Computed values

formula  symmetry  system  method  result
HfMn4Ga  F-43m  Cd_Ga, 1 in 4  DFT-PBEsol  density of states within about 0.4 eV of the Fermi level 1.277 states/eV per atom; spin polarisation near the Fermi level 10.58 %; net spin moment of the cell 3.096 μB; largest spin moment on one atom 0.468 μB
Sr2Au3Zn4Al  C222  Ga substituting for Au (5-fold site), 1 in 9  DFT-PBEsol  density of states within about 0.4 eV of the Fermi level 0.445 states/eV per atom
rocksalt ScSe  -  Pt_Sc, 1 in 16  DFT-r2SCAN  density of states within about 0.4 eV of the Fermi level 0.577 states/eV per atom
La5Pd2Ga  Fmmm  neutral Ga interstitial, 32-atom cell  HISS  density of states within about 0.4 eV of the Fermi level 0.741 states/eV per atom
Sr2Cu6As5  I4/mmm  Cu_As^0 (site 2 of 3), 26-atom cell  DFT-HSE06  density of states within about 0.4 eV of the Fermi level 0.199 states/eV per atom
Hf3Fe8Ga  Cm  -  DFT-PBEsol  density of states within about 0.4 eV of the Fermi level 0.852 states/eV per atom; spin polarisation near the Fermi level -2.34 %; largest spin moment on one atom 1.766 μB
Ce2Si7  Cmmm  Sn_Si (4-fold site), 1 in 28  DFT-PBEsol  density of states within about 0.4 eV of the Fermi level 1.060 states/eV per atom
Hf2PdSb3  P-4m2  Pt substituting for Pd, 1 in 4  DFT-r2SCAN  density of states within about 0.4 eV of the Fermi level 0.483 states/eV per atom